Calculated properties

formula, symmetry, method, magnetization M [Bohr magnetons per atom]
Hf5Te4, I4/m, r2SCAN meta-GGA, 0.0
Co3N4Ru, P-43m, r2SCAN meta-GGA, 0.1
F2Mg3O10S6Si4W3, P-1, r2SCAN+rVV10, 0.0
AlOsTaZn, F-43m, HSE06 hybrid DFT, 0.0